DFT results

## gaseous NiO(OH), name: hydroxooxonickel
ωB97M-V without VV10//ωB97X-D3(BJ) results
remark: not checked against measurements
rotationally averaged electronic polarisability in the static limit: 5.29 Å³

## HfO2 (polar orthorhombic, No. 29) doped with Gd and Nb on 3.12% and 3.12% of the cation sites respectively, no applied stress, one quasirandom Hf30GdNbO64 supercell, single-domain homogeneous reversal by way of the T phase (P4_2/nmc)
DFT-PBEsol results
remark: not checked against measurements
transition-state energy for polarization switching, relative to the initial polar state: 69.4 meV per formula unit
energy of the switched state relative to the initial state, with the dopant sites unchanged: -1.9 meV per formula unit
P_s along c (ΔP/2): 54.1 μC/cm²

## isolated system of one neutral silver atom and one neutral iodine atom, ΔE = E_pair − ΣE_atom, lowest electronic state identified
scalar-relativistic MP2 results
remark: not checked against measurements; less sure, as one determinant describes the pair poorly
pair potential V(r) at r = 0.9 Å: 447.2 eV

## the gas-phase ion-pair formation e⁻ + AlCl2(NMe2) → AlCl(NMe2)⁺ + Cl⁻ + e⁻
CCSD(T)//ωB97X-D3(BJ) results
remark: not checked against measurements
0 K thermochemical threshold energy: 8.68 eV

## 2L WS2 (R-type, midpoint of the AbA BcB → AbA CaC path), anion sites in capitals, lowest plane first, at a biaxial strain of +4%
DFT (LDA) results
remark: not checked against measurements
energy relative to AbA BcB stacking: 20.41 meV per unit cell
interlayer spacing d (between the facing atomic planes): 3.016 Å

## GaN [P63mc, no. 186], (10-10) inversion domain boundary with the IDB* structure, compressed by 3% perpendicular to the plane, with the work term for that constant stress included, periodic images 30 Å apart
DFT (r2SCAN) results
remark: not checked against measurements; a shift away from the gap comes only from the repetition
calculated bandgap narrowing: -0.024 eV
ΔE_VBM (E_VBM minus that of the perfect crystal): -0.008 eV
conduction band offset relative to the perfect crystal (positive upward): 0.016 eV

## amorphous InGaZnO4 quenched at 3 K/ps, O atom (bonded to 2 In and 2 Zn; 3.95 Å from the defect) at interstitial H (charge +1; as a hydroxyl; nearest metals In at 2.3 Å, Zn at 2.4 Å, Zn at 2.4 Å, Ga at 2.7 Å and In at 2.8 Å)
HSE06 on r2SCAN geometries results
remark: such values missed their lab check; a learned potential made the glass; includes a lasting rearrangement of the glass
C_Q(¹⁷O): -2.30 MHz

## the reaction CH2C(C)CHO* → CH2C(C)CO* + H* on Ru(10-15)
harmonic transition-state theory on rev-vdW-DF2 results
remark: this method missed its lab check on barriers
lg(k_fwd/s⁻¹) at 200 °C: 8.6
lg(k_fwd/s⁻¹) at 300 °C: 9.3
lg(k_fwd/s⁻¹) at 400 °C: 9.9
log10 of the reverse rate constant in s⁻¹ at 300 °C, per site at unit coverages: 7.1

## SiH2F2 adsorbed on Mo(111)
detailed balance with unit sticking on RPBE//rev-vdW-DF2 results
remark: the same calculation in rev-vdW-DF2 missed its lab check on binding energies; some starts fell apart, so it may be short-lived
log10 k_des (s⁻¹) at 200 °C: 7.4
log10 k_des (s⁻¹) at 300 °C: 8.9
log10 k_des (s⁻¹) at 400 °C: 10.0

## diamond cubic Si [Fd-3m], Pt on Si's site next to interstitial Na, net spin 1 μB at charge 0 and 0 μB at charge -1
hybrid DFT (HSE06) results
remark: the spin is unsure; from an extrapolated curve; such barriers missed their lab check, and real ones can be far lower
E_b,p (classical, CC diagram, q = -1 before capture): 0.93 eV

## oxygen diffusion from below toward the θ-CuAl2(001) surface with Al termination, areal density 1.4 O atoms/nm², from the strongest binding site no more than 2.15 Å below the surface to the strongest one on it
rev-vdW-DF2 + harmonic transition-state theory results
remark: not checked against measurements
decadic logarithm of the 200 °C rate coefficient in s⁻¹: 2.3
decadic logarithm of the 300 °C rate coefficient in s⁻¹: 4.2
decadic logarithm of the 400 °C rate coefficient in s⁻¹: 5.5

## amorphous In-Ga-Zn oxide (In:Ga:Zn = 2:1:1), Zn atom (bonded to 4 O; 3.13 Å from the defect) at an O vacancy holding two H (charge +2; as one H on metal and a hydroxyl; the missing O was bonded to 2 Ga and 1 Zn; nearest metals Ga at 1.8 Å, Ga at 1.9 Å, Zn at 2.1 Å, Ga at 2.5 Å and Ga at 3.7 Å)
DFT (r2SCAN) results
remark: not checked against measurements; a learned potential made the glass; without the cell's charged background, about 0.2 eV higher per unit of positive charge; with the core hole its sign may differ
initial-state ΔBE(Zn 1s) vs. the Zn mean in the defect-free film: 0.02 eV
change in the atom's initial-state Zn 1s binding energy on introducing the defect: -0.06 eV

## Sc-doped wurtzite AlN (33.3% of cations replaced), dopants in full columns along [0001], no applied stress or strain, modeled with an Al32Sc16N48 cell
hybrid DFT (HSE06) results
remark: this method missed its lab check
calculated VBM–CBM gap (counting any defect levels): 4.59 eV

## SrTiO3–LaAlO3 perovskite superlattice with (110) orientation, alternating 2 and 2 cation planes, zero stress
r2SCAN+rVV10 results
remark: not checked against measurements
formation energy relative to 0.5 perovskite SrTiO3 + 0.5 perovskite LaAlO3: 36.4 meV per formula unit

## bare TiN(100) versus amorphous SiO2 with 4.1 OH per nm², initial uptake of MoOCl4 after the inhibitor butanethiol (100 Pa; a layer with a one-molecule gap in each cell wherever it stays), precursor gas at 10 Pa
transition-state theory on r2SCAN+rVV10 (no better than guessing on published processes) results
remark: this method missed its lab check on sticking probabilities; first steps on ideal surfaces, not a film's selectivity; one patch of a glass that a learned potential made; the slab has a lower form; this approach missed its lab check on selectivity; uptake on TiN(100) is rough
decimal log of the ratio of uptake rates on TiN(100) and on SiO2 at 250 °C: 1.1

## one N atom replacing one O atom in amorphous In-Ga-Zn oxide (In:Ga:Zn atomic ratio 4:1:1), 4-fold O site, pre-defect In–O distances 2.14/2.18/2.24/2.40 Å
DD-PBE0 results
remark: a learned potential made the glass; not checked against measurements, and a related check on crystals missed; one site in one model
E_c − ε(+1/-1): 0.92 eV
ε(+1/-1) − E_v: 1.94 eV